Simulation summary

We ran LAK on r2SCAN geometries on a Zn atom (bonded to 4 O; 2.78 Å from the defect) at an O vacancy holding two H (charge 0; as two H on metals; the missing O was bonded to 2 Ga and 1 Zn; nearest metals Zn at 1.8 Å, Ga at 2.0 Å, Ga at 2.2 Å, In at 3.6 Å and Zn at 3.7 Å) in amorphous InGaZnO4 quenched at 270 K/ps (remark: such values missed their lab check; a learned potential made the glass; includes a lasting rearrangement of the glass) and found that its ⁶⁷Zn quadrupole coupling C_Q (eQV_zz/h) is -24.3 MHz.